Simulation summary

We ran DFT (PBE) on Zn3P2 (zinc phosphide) (space group Pn-3m, #224) (on the lattice of Zn3As2) (remark: doubtful) and found that its density of states within about 0.2 eV of the Fermi energy is 0.146 states/eV per atom.

When 1T-tin diselenide (+5.4% shear strain between [1-100] and [0001]) is calculated with DFT-LDA (remark: without LO-TO splitting), the ω_max(Γ) is 243 1/cm.